According to transition-state theory on HSE06-D3(BJ)//r²SCAN+rVV10, the reaction Ge-O-H* + InMe3 → Ge-O-InMe2* + CH4 (next cycle's ligand exchange; following O-H* + GeCl4 → O-GeCl3* + HCl and then O-GeCl3* + H2O → O-GeCl2(OH)* + HCl and then O-GeCl2(OH)* + H2O → O-GeCl(OH)2* + HCl and then O-GeCl(OH)2* + H2O → O-Ge(OH)3* + HCl; the grafted Ge is bonded to one O of the surface) on α-cristobalite SiO2(101) with a single-silanol surface concentration of 4.9 × 10¹⁴ cm⁻² (simulation cell of area 1.63 nm²) (remark: r2SCAN+rVV10 missed its lab check on barriers) has a log10 of the gas-surface reaction rate per available site (s⁻¹) at a reactant partial pressure of 1 Torr and 100 °C of 3.5, a log10 of the gas-surface reaction rate per available site (s⁻¹) at a reactant partial pressure of 1 Torr and 200 °C of 2.9, a log10 of the gas-surface reaction rate per available site (s⁻¹) at a reactant partial pressure of 1 Torr and 300 °C of 2.5, a log10 of the gas-surface reaction rate per available site (s⁻¹) at a reactant partial pressure of 1 Torr and 400 °C of 2.2, a log10 surface reaction rate constant (s⁻¹, from the adsorbed state, 100 °C) of 4.5 and a log10 surface reaction rate constant (s⁻¹, from the adsorbed state, 200 °C) of 6.2.

According to transition-state theory on rev-vdW-DF2//r²SCAN+rVV10, the etch step (*Ge)(*GeH)2Ge• + CF4(g) → (*Ge)(*GeH)2GeF + CF3(g) (the dangling bond taking F from CF4) on Ge(110) with a monolayer of H (one on each outermost Ge atom) (in-plane cell area of 1.36 nm²) (remark: r2SCAN+rVV10 missed its lab check on barriers; semilocal DFT tends to lower or remove radicals' barriers) has a log10 of the forward rate per vacant site (s⁻¹) from the gas at a reactant partial pressure of 1 Torr and 25 °C of -15.8, a log10 of the forward rate per vacant site (s⁻¹) from the gas at a reactant partial pressure of 1 Torr and 250 °C of -7.5, a log10 of the forward rate per vacant site (s⁻¹) from the gas at a reactant partial pressure of 1 Torr and 600 °C of -2.8 and a log10 of the elementary-step rate constant in s⁻¹ from the adsorbed state at T = 25 °C of -7.5.